## the reactant complex of the gas-phase protolysis Cu(acac)2 + CH3CH(CH3)OH → Cu(CH3CH(CH3)O)(acac) + Hacac, doublet; Hacac: acetylacetone (enol), acac: acetylacetonate
ωB97X-D3(BJ) results
Cu-O distance (bond that the reaction breaks): 1.95 Å
Cu-O Mayer bond order (bond that the reaction breaks): 1.07
H-O distance (bond that the reaction breaks): 0.97 Å
H-O Mayer bond order (bond that the reaction breaks): 0.96
Cu-O distance (bond that the reaction forms): 2.40 Å
Cu-O Mayer bond order (bond that the reaction forms): 0.11